{"compound": "InGaO3", "space_group": "R-3", "method": "DFT (LDA)", "computed smallest valence-to-conduction band gap at the same k-point [eV]": 1.879, "lab value": "InGaO3 (β-Ga2O3 type, C2/m): band gap = 3.3 eV (approximate)"}